Computed values

NaAlP2S6 (C2) by rVV10 => conduction-band effective mass 0.44 m_e
K2SrGeCl6 (R3) by PBEsol => conduction-band effective mass 0.92 m_e
Mg5SSe4 (Immm) by r²SCAN (remark: doubtful) => conduction-band effective mass 0.31 m_e
CsBrI2 (R-3m) by LDA => conduction-band effective mass 0.64 m_e
K2MgGeS4 (I-42m) by TM => conduction-band effective mass 0.67 m_e
LaInAl2N4 (I-4) by MS1 => conduction-band effective mass 0.24 m_e
MgThBr6 (P-31m) by r²SCAN+D3(BJ) (remark: doubtful) => conduction-band effective mass 5.18 m_e
CdHg2Zn3S6 (Pmm2) by PBEsol => conduction-band effective mass 0.10 m_e
ordered K0.5Na1.5S (P-4m2) by r²SCAN => conduction-band effective mass 0.33 m_e
Ga3AlAs2Sb2 (Pmm2) by r²SCAN (remark: doubtful) => conduction-band effective mass 0.14 m_e
OsRuSb4 (P2/m) by OFR2 (remark: doubtful: the gap is so narrow that the bands may be inverted) => conduction-band effective mass 0.73 m_e
NbRhSi (F-43m) by LDA => conduction-band effective mass 0.16 m_e
Li2Nb2Se3Te (P3m1) by MS2 => conduction-band effective mass 0.52 m_e
B3PAsSb (Imm2) by PBEsol => conduction-band effective mass 0.33 m_e
Ag2CdZn3AlGaS8 (P1) by r²SCAN => conduction-band effective mass 0.20 m_e
Mg2LaBiO6 (R-3) by r²SCAN => conduction-band effective mass 0.60 m_e
BaAg2SiS3Se (Cm) by PBEsol => conduction-band effective mass 0.20 m_e
SnGe5Se5Te (P3m1) by PBEsol (remark: doubtful: the gap is so narrow that the bands may be inverted) => conduction-band effective mass 0.11 m_e
Na2HgBr2Cl2 (Cmmm) by AM05 => conduction-band effective mass 0.39 m_e
BaW2S6 (C2/m) by PBEsol => conduction-band effective mass 0.52 m_e
MgHg2Zn2Te5 (R3m) by MGGAC => conduction-band effective mass 0.13 m_e
Cs2AcLaTeS3 (Pm) by BLYP (remark: doubtful) => conduction-band effective mass 0.66 m_e
KAgCdS2 (P2/c) by mTASK => conduction-band effective mass 0.72 m_e
NaPbSeCl (R3m) by LDA => conduction-band effective mass 0.31 m_e
CsMgAgS2 (Cmme) by PBEsol => conduction-band effective mass 0.41 m_e
CsKOsO4 (I-4) by SCAN+rVV10 => conduction-band effective mass 3.44 m_e
HgPb2I3Cl (Cm) by r²SCAN => conduction-band effective mass 0.43 m_e
RbCs2NbO4 (I-42m) by PBEsol => conduction-band effective mass 0.52 m_e
Rb2I2BrCl (Cm), 1 + 1 superlattice by PBEsol => conduction-band effective mass 0.70 m_e
Cs2ZrBrCl5 (Cm) by r²SCAN (remark: doubtful) => conduction-band effective mass 2.58 m_e
Sr3AsSb (Pmmn) by r²SCAN => conduction-band effective mass 0.51 m_e
Zr2Sn2PtS10 (P-3m1) by vdW-DF-cx => conduction-band effective mass 0.55 m_e